First-principles data

## the reaction SiH4* → SiH3* + H* on Si-terminated NiSi2(111) precovered with 7.8 CO per nm², 1.15 nm² cell
r2SCAN+rVV10//rev-vdW-DF2 results
remark: the same calculation in rev-vdW-DF2 missed its lab check on clean surfaces' barriers; the layer has a lower arrangement that the search missed; counts from the reactant's rearranged layer; the top may be too high, as its layer is in a higher form than the reactant's; the layer is metastable; only an estimate, as no saddle converged; it binds differently on the clean surface
transition-state destabilisation relative to the clean surface, both energies referenced to the gas (positive = less stable): -0.14 eV

## o-HfO2 (Pca2_1), substitutional tungsten on the hafnium site, charge -3, spin 1/2, about C1 symmetry, nucleus: Hf with 7 O at 2.03 to 2.28 Å, 3.04 Å from the atom with the most spin
PBEsol on HSE06 geometries results
remark: the electron may be partly the host's own
local spin population from Voronoi analysis: 0.011 electrons

## alpha-cristobalite SiO2 (101) surface carrying 4.9 × 10¹⁴ single silanols/cm², band of the rock of NH2 bonded to Hf (mixed with the Hf-N stretch of NH2 bonded to Hf; 2 modes per cell) at the reacting site after the step O-HfBr3* + NH3 → O-HfBr2(NH2)* + HBr (earlier: HfBr4 binds at O-H and loses Br as HBr), simulation cell of 1.6 nm²
r2SCAN+rVV10 results
remark: such values missed their lab check in r2SCAN+rVV10; the product may have lower forms; less sure, as it couples to atoms that were held
lowest harmonic frequency in the band: 589 cm⁻¹
position of the band's highest-lying mode in the harmonic approximation: 600 cm⁻¹

## ZnGaInO4 (P2/m), substitutional tin on the gallium site neighboring the indium vacancy, cation-ordered structure, In site coordinated by 6 O, average distance 2.19 Å, total magnetic moment 1 μB for q = -1 and 0 μB for q = -2
r2SCAN + one-dimensional multiphonon theory with HSE06 coupling results
remark: the same atoms are lower as another defect; such values missed their lab check badly, and real capture can be far faster
direct MPE electron capture cross section at 300 K (initial charge -1): 3.9e-21 cm²

## interstitial Si near the interface of Si4O5N2 on Si(001), 4.4 Å into the amorphous Si4O5N2 from interface 1, bonded to 1 N + 1 O at charge +2, bonded to 1 H + 1 N + 1 O + 1 Si at charge 0
TASK results
remark: one site in one model; shallow levels aren't counted; the defect moves or rebonds away from this site
most stable charge state over the full Si bandgap: 0.00 e

## F/InP(110) with 16.3 F atoms nm⁻² adsorbed on the originally clean surface, removal of one surface atom as InF(g), cell area 1.47 nm²
RPBE//r2SCAN+rVV10 results
remark: not checked against measurements; a rebuilt layer, which a real surface needn't reach; an upper bound
E_removal (easiest site found, any ligands from the surface): 2.65 eV

## breakdown of RhCl(PF3)2 already adsorbed on rhodium (100) into RhCl(PF3)* and PF3*
harmonic transition-state theory on RPBE//rev-vdW-DF2 results
remark: it probably has a faster way to split
log10 of the backward rate constant in site⁻¹ s⁻¹ at 300 °C and unit coverages: 7.5
base-10 logarithm of the reactive sticking coefficient at 300 °C: 0.0

## an N dangling bond (backed by two Si) near the interface of Si3N4 on the polar faces of Al0.25Ga0.75N, 2.4 Å into the amorphous Si3N4 from interface 2, the N face, (000-1), of Al0.25Ga0.75N against Si3N4, total charge 0, reaction: N-H + H′2 → N-H′ + HH′
r²SCAN results
remark: one path at one site in one model; an end point may not be fully relaxed; more than one step, with one saddle converged; the path dips below its end; not checked against measurements
reverse energy barrier: 1.16 eV

## a 6-layer stack of WSe2 in AbA CaC AbA CaC AbA BcB stacking, sites lettered from the bottom, anions in capitals
rev-vdW-DF2 with spin-orbit coupling results
remark: not checked against measurements
fraction of the VBM probability density in layer 6 from the bottom: 99 %
CBM energy at 0.56 of the distance from Γ to K, referenced to the top-surface vacuum level: -4.213 eV
wavefunction weight on layer 1 from the bottom at the conduction band edge Ec: 7 %
wavefunction weight on layer 2 from the bottom at the conduction band edge Ec: 22 %
wavefunction weight on layer 3 from the bottom at the conduction band edge Ec: 24 %
wavefunction weight on layer 4 from the bottom at the conduction band edge Ec: 30 %

## otherwise clean Si0.5Ge0.5(001)-2×1, strained to the lattice of Si (−2.0%), reaction Si2H5* → SiH2* + SiH3* (decomposition of an adsorbed fragment; the group's SiH3 moves to a surface Si atom that is two bonds from its site, and its Si atom bonds to a surface Ge atom that is two bonds from its site) at the two atoms of one dimer (Si-Si2H5 and Si-H), 2.36 nm² cell
transition-state theory on RPBE//r2SCAN+rVV10 results
remark: r2SCAN+rVV10 missed its lab check on barriers; a lower path may exist; one random arrangement of the alloy; the reference surface isn't in its lowest form; this method's largest rise lies between other states
base-10 logarithm of the rate constant (s⁻¹) at 400 °C, with the start of the path as the reference state: -0.1
base-10 logarithm of the rate constant (s⁻¹) at 600 °C, with the start of the path as the reference state: 3.0
base-10 logarithm of the rate constant (s⁻¹) at 800 °C, with the start of the path as the reference state: 5.0
base-10 logarithm of the rate constant (s⁻¹) at 1000 °C, with the start of the path as the reference state: 6.3

## GeO2/Ge(001) (model 2), O dangling bond (backed by one Ge) (charge -1; 4.4 Å into the amorphous GeO2 from the interface; nearest its centre are O at 0.0 Å, Ge at 1.7 Å and Ge at 1.9 Å) in a stack
PBEsol on HSE06 geometries results
remark: atoms' shifts narrowly missed their lab check; one small model of the interface
initial-state O 1s binding energy shift due to the defect, for a single atom 2.8 Å from the defect centre: -0.49 eV
initial-state O 1s binding energy shift due to the defect, for a single atom 2.9 Å from the defect centre: -0.40 eV
defect-induced initial-state O 1s binding-energy shift for one atom 3.0 Å from the defect center (lower-valued of 2 site types at that distance): -1.11 eV
defect-induced ΔEB(O 1s) (initial state, one atom 3.0 Å from the defect center, higher of 2 distinct values there): -0.41 eV
defect-induced O 1s XPS binding energy shift in the initial-state approximation, averaged over 2 atoms located 3.1 Å from the center of the defect: -0.54 eV
defect-induced O 1s XPS binding energy shift in the initial-state approximation, averaged over 2 atoms located 3.5 Å from the center of the defect: -0.29 eV

## alpha-GeSe (Pnma), substitutional phosphorus on the selenium site
HSE results
remark: may be too deep; not checked against measurements
(0/-) level relative to the valence band maximum: 0.05 eV
(0/-) level's depth below the conduction band minimum: 1.31 eV